Simulation summary

| Formula | Symmetry | System | Functional | Result |
|---|---|---|---|---|
| Zn4Se2TeS | Pm, no. 6 | 1/1 superlattice | DFT-PBEsol | electron band mass 0.12 m₀ |
| Bi2Te2Se | - | nanosheet, parallel-stacked bilayer, Te on top of Te | hybrid DFT (HSE06) | IP 5.48 eV |
| B4N2AsP | R3m, no. 160 | 1/1 superlattice | DFT (r2SCAN) | DOS within ~0.4 eV of EF 0.046 states/eV per atom |
| Ta2Nb2AsP3 | Cm, no. 8 | 1/1 superlattice | DFT-PBE | atomic volume 16.4 Å3/atom |